Simulation summary

At the r2SCAN+U shifted to the HSE06 gap level, trigonal CsCrW2O8 in P-3m1, #164 shows a static refractive index n(0) of 1.79, a high-frequency relative permittivity of 3.19, an index of refraction at 589 nm of 1.82, a long-wavelength birefringence of 0.006, a birefringence at a wavelength of 589 nm of 0.002 and an Abbe number Vd of 35.
According to r2SCAN+rVV10 shifted to the HSE06 gap, monoclinic Cs2ZnTeS in P21/m, #11 has a static refractive index n(0) of 2.06, a high-frequency relative permittivity of 4.26, an index of refraction at 589 nm of 2.20, a long-wavelength birefringence of 0.287, a birefringence at a wavelength of 589 nm of 0.427 and a threshold energy for direct absorption of 1 per micrometer of 2.64 eV.
According to r2SCAN shifted to the HSE06 gap, monoclinic RbCeVO5 in C2/c, #15 has a static refractive index n(0) of 1.94, a high-frequency relative permittivity of 3.76, an index of refraction at 589 nm of 2.00, a long-wavelength birefringence of 0.157, a birefringence at a wavelength of 589 nm of 0.172 and an Abbe number Vd of 22.
At the r2SCAN+U shifted to the HSE06 gap level, tetragonal DyCrO4 (dysprosium chromate(V)) in I4122, #98 shows a static refractive index n(0) of 2.16, a high-frequency relative permittivity of 4.65, an index of refraction at 589 nm of 2.50, a long-wavelength birefringence of 0.178, a birefringence at a wavelength of 589 nm of 0.160 and a threshold energy for direct absorption of 1 per micrometer of 2.32 eV.
According to r2SCAN shifted to the HSE06 gap, α-pentalithium aluminate has a static refractive index n(0) of 1.60, a high-frequency relative permittivity of 2.56, an index of refraction at 589 nm of 1.62, a long-wavelength birefringence of 0.007, a birefringence at a wavelength of 589 nm of 0.007 and an Abbe number Vd of 56.
According to r2SCAN+rVV10 shifted to the HSE06 gap, La6RuBr10 in P-1 has a static refractive index n(0) of 2.76, a high-frequency relative permittivity of 7.61, an index of refraction at 589 nm of 2.29, a long-wavelength birefringence of 0.257, a birefringence at a wavelength of 589 nm of 0.673 and a threshold energy for direct absorption of 1 per micrometer of 0.82 eV.
According to r2SCAN shifted to the HSE06 gap, orthorhombic Ca2PtO4 in Imma, #74 has a static refractive index n(0) of 2.08, a high-frequency relative permittivity of 4.32, an index of refraction at 589 nm of 2.15, a long-wavelength birefringence of 0.204, a birefringence at a wavelength of 589 nm of 0.231 and an Abbe number Vd of 19.
According to r2SCAN shifted to the HSE06 gap, rhombohedral KRhSeS in R3m, #160 has a static refractive index n(0) of 2.90, a high-frequency relative permittivity of 8.41, an index of refraction at 589 nm of 3.46, a long-wavelength birefringence of 0.560, a birefringence at a wavelength of 589 nm of 0.804 and a threshold energy for direct absorption of 1 per micrometer of 2.22 eV.
According to r2SCAN shifted to the HSE06 gap, rhombohedral KCa12Si4O18(SO4)2F in R-3m, #166 has a static refractive index n(0) of 1.67, a high-frequency relative permittivity of 2.78, an index of refraction at 589 nm of 1.68, a long-wavelength birefringence of 0.015, a birefringence at a wavelength of 589 nm of 0.015 and an Abbe number Vd of 62.
At the r2SCAN+U+rVV10 shifted to the HSE06 gap level, trigonal KNpVBr6 in P-31c, #163 shows a static refractive index n(0) of 1.76, a high-frequency relative permittivity of 3.11, an index of refraction at 589 nm of 1.79, a long-wavelength birefringence of 0.049, a birefringence at a wavelength of 589 nm of 0.057 and an Abbe number Vd of 35.
According to r2SCAN shifted to the HSE06 gap, orthorhombic K2NiS2 in Immm, #71 has a static refractive index n(0) of 2.12, a high-frequency relative permittivity of 4.49, an index of refraction at 589 nm of 2.22, a long-wavelength birefringence of 0.494, a birefringence at a wavelength of 589 nm of 0.612 and an Abbe number Vd of 14.
At the r2SCAN+rVV10 shifted to the HSE06 gap level, tetragonal Tl4HgI6 (tetrathallium mercury hexaiodide) in P4/mnc, #128 shows a static refractive index n(0) of 2.54, a high-frequency relative permittivity of 6.44, an index of refraction at 589 nm of 2.81, a long-wavelength birefringence of 0.143, a birefringence at a wavelength of 589 nm of 0.184 and a threshold energy for direct absorption of 1 per micrometer of 2.26 eV.
According to r2SCAN shifted to the HSE06 gap, rhombohedral Sr6YAl(BO3)6 in R-3, #148 has a static refractive index n(0) of 1.71, a high-frequency relative permittivity of 2.93, an index of refraction at 589 nm of 1.73, a long-wavelength birefringence of 0.009, a birefringence at a wavelength of 589 nm of 0.009 and an Abbe number Vd of 66.
At the r2SCAN+rVV10 shifted to the HSE06 gap level, triclinic CsPdHBr6 in P-1, #2 shows a static refractive index n(0) of 2.63, a high-frequency relative permittivity of 6.92, an index of refraction at 589 nm of 2.97, a long-wavelength birefringence of 0.609, a birefringence at a wavelength of 589 nm of 1.032 and a threshold energy for direct absorption of 1 per micrometer of 1.51 eV.
At the r2SCAN+U+rVV10 shifted to the HSE06 gap level, tetragonal RbCoBr4 in I41/amd, #141 shows a static refractive index n(0) of 1.85, a high-frequency relative permittivity of 3.43, an index of refraction at 589 nm of 2.27, a long-wavelength birefringence of 0.092, a birefringence at a wavelength of 589 nm of 0.433 and a threshold energy for direct absorption of 1 per micrometer of 2.26 eV.
At the r2SCAN+U shifted to the HSE06 gap level, monoclinic Zn2CoF6 in C2/c, #15 shows a static refractive index n(0) of 1.54, a high-frequency relative permittivity of 2.38, an index of refraction at 589 nm of 1.55, a long-wavelength birefringence of 0.003, a birefringence at a wavelength of 589 nm of 0.003 and an Abbe number Vd of 66.
At the r2SCAN shifted to the HSE06 gap level, rhombohedral KBe2(BO3)F2 (potassium fluoroboratoberyllate) in R-3c, #167 shows a static refractive index n(0) of 1.46, a high-frequency relative permittivity of 2.13, an index of refraction at 589 nm of 1.47, a long-wavelength birefringence of 0.045, a birefringence at a wavelength of 589 nm of 0.046 and an Abbe number Vd of 100. In the lab, KBe2(BO3)F2 (R32) shows a refractive index of 1.41 (at 400 nm, along c) and a size of the birefringence of 0.0848 (single crystal, at 546 nm).
According to r2SCAN shifted to the HSE06 gap, monoclinic TaNbO2N2 in C2/m, #12 has a static refractive index n(0) of 2.58, a high-frequency relative permittivity of 6.63, an index of refraction at 589 nm of 2.74, a long-wavelength birefringence of 0.251, a birefringence at a wavelength of 589 nm of 0.326 and an Abbe number Vd of 12.
According to r2SCAN shifted to the HSE06 gap, monoclinic NaAg5F6 in C2/m, #12 has a static refractive index n(0) of 1.85, a high-frequency relative permittivity of 3.43, an index of refraction at 589 nm of 1.92, a long-wavelength birefringence of 0.023, a birefringence at a wavelength of 589 nm of 0.020 and a threshold energy for direct absorption of 1 per micrometer of 2.82 eV.
At the r2SCAN+rVV10 shifted to the HSE06 gap level, tetragonal BaTe3 (barium tritelluride) in P-421m, #113 shows a static refractive index n(0) of 3.36, a high-frequency relative permittivity of 11.3, an index of refraction at 589 nm of 4.55, a long-wavelength birefringence of 0.170, a birefringence at a wavelength of 589 nm of 0.686 and a threshold energy for direct absorption of 1 per micrometer of 1.72 eV.
According to r2SCAN+U shifted to the HSE06 gap, triclinic Fe2HfSnO6 in P1, #1 has a static refractive index n(0) of 2.05, a high-frequency relative permittivity of 4.21, an index of refraction at 589 nm of 2.10, a long-wavelength birefringence of 0.036, a birefringence at a wavelength of 589 nm of 0.041 and a threshold energy for direct absorption of 1 per micrometer of 3.35 eV.
At the r2SCAN+rVV10 shifted to the HSE06 gap level, trigonal Fr3Rb(TeO3)2 in P-3m1, #164 shows a static refractive index n(0) of 1.77, a high-frequency relative permittivity of 3.14, an index of refraction at 589 nm of 1.81, a long-wavelength birefringence of 0.063, a birefringence at a wavelength of 589 nm of 0.071 and an Abbe number Vd of 31.
According to r2SCAN+rVV10 shifted to the HSE06 gap, tetragonal YCuTe2 in P-421m, #113 has a static refractive index n(0) of 3.11, a high-frequency relative permittivity of 9.67, an index of refraction at 589 nm of 3.96, a long-wavelength birefringence of 0.135, a birefringence at a wavelength of 589 nm of 0.367 and a threshold energy for direct absorption of 1 per micrometer of 1.70 eV.
According to r2SCAN shifted to the HSE06 gap, K2AgCl2F2 in Cmce has a static refractive index n(0) of 1.88, a high-frequency relative permittivity of 3.55, an index of refraction at 589 nm of 2.38, a long-wavelength birefringence of 0.072, a birefringence at a wavelength of 589 nm of 0.528 and a threshold energy for direct absorption of 1 per micrometer of 2.21 eV.